| crystal | case | method | result |
|---|---|---|---|
| tantalum disulfide | sheet, bilayer, one layer rotated by 180°, S at the hollow site | DFT (LDA) | work function 6.20 eV |
| SbGaSe2S | sheet, bilayer, one layer rotated by 180°, Se directly above Sb | PBE+D3(BJ) | lattice constant a 3.824 Å; mean distance to the nearest neighbour 2.625 Å; height between the outermost atoms 15.52 Å; spacing of the two layers' centres 9.200 Å |